First-principles data

Calculations on C₄H₉As₇ (P2₁/m) with HSE06+D3(BJ) (remark: doubtful) yield a theoretical smallest direct gap of 0.385 eV.
With r²SCAN, we obtain for Mg₆Pb₂Se₄Te₃S (Fmm2) (-2% biaxial strain in the (001) plane) a theoretical smallest direct gap of 1.736 eV.
With HSE06, we obtain for LiAgC2 (P-6m2) (-3% biaxial strain in the (0001) plane) a theoretical smallest direct gap of 3.254 eV, an orientationally averaged effective hole mass (harmonic average) of 1.167 mₑ, an E_strain of 6.043 meV/atom and an average in-plane stress (tensile positive) of -1.878 GPa.
With B3PW91, we obtain for ScPb2TaO6 (P21/c) (at 6 GPa) a theoretical smallest direct gap of 4.043 eV.